hexagonal GeO2, Al–N complex (Al_Ge–N_O), charge +1, spin 1/2, about C1 symmetry, nucleus: Al with 3 O at 1.68 to 1.89 Å and 1 N at 1.94 Å, part of the defect, 1.94 Å from the atom with the most spin
functional: PBEsol on HSE06 geometries
remark: the isotropic part lacks core polarization
²⁷Al isotropic hyperfine coupling constant: -15.2 MHz
²⁷Al dipolar hyperfine coupling b (A_∥ = a_iso + 2b): 1.72 MHz

amorphous In-Ga oxide (In:Ga = 1:2), O atom (bonded to 2 In and 2 Ga at 1.87 to 2.36 Å), defect-free, quenched sample 7
functional: r2SCAN
remark: such values missed their lab check; a learned potential made the glass
¹⁷O quadrupolar coupling constant C_Q: 2.39 MHz
asymmetry parameter η of the electric field gradient tensor: 0.84

clean (110) surface of molybdenum, N atom (bonded to H, and to 3 Mo of the surface) of intact adsorbed NH, adsorbed at an areal density of 0.89/nm²
functional: r2SCAN on r2SCAN+rVV10 geometries
ground-state QTAIM charge of N: -1.43 e
q_Bader(N) with the core hole (hole charge included): -1.33 e
Bader electrons gained by the adsorbate upon core-hole creation (overestimates the charge transfer): 0.70

amorphous In-Zn-O with In:Zn = 1:3, O atom (bonded to 1 In and 3 Zn at 1.97 to 2.18 Å), no defects, quench #7
functional: HSE06 on r2SCAN geometries
remark: such values missed their lab check; a learned potential made the glass
¹⁷O quadrupolar coupling constant C_Q: 3.74 MHz

cleavage of the Ge-H bond of Ge(GeH3)3-H (a cluster model of germanium) by OH⁻ with N(CH3)4⁺ in aqueous solution, 3 more waters included explicitly, 1 mol dm⁻³ etchant with its components already associated, proceeds directly with no adduct
functional: B3LYP-D4/C-PCM
remark: this method missed its lab check; ωB97M-V's barriers for Ge and SiGe are far above those from measured etch rates
free energy difference at 25 °C between the two points that fix the ωB97M-V barrier (upper minus lower): 118.6 kJ/mol

clean rutile TiO2(110), ordered monolayer of the thiol C6H6S (R-SH → RS* + H*, R = phenyl, H* on a surface anion), 2.61 molecules/nm², 1 per cell
functional: rev-vdW-DF2
remark: sensitive to the slab's thickness
average number of bonds to the surface: 1 per molecule
adsorbate–surface S–Ti bond length: 2.44 Å

Co [No. 225], pair of carbon and hydrogen interstitials, 108-site cell, pair separation 4.98 Å, no common host neighbours, C with 6 and H with 6 Co neighbours
functional: RPBE on rescaled r2SCAN geometries
remark: not checked against measurements
E_bind (> 0 attractive, < 0 repulsive): 0.008 eV

AlAs (aluminum arsenide), Ge replacing Al (Ge_Al), total magnetization (μB): 0 for q = +1, 1 for q = 0
functional: DD-r2SCAN
remark: such values missed their lab check
photon energy of vertical emission on electron capture at charge +1, if radiative: 0.19 eV
Franck-Condon photoionization energy for electron release from charge 0: 0.65 eV
vertical optical emission energy, defect to valence band, charge 0 before capture: 1.70 eV
vertical photoionisation energy for hole release from charge state +1: 2.16 eV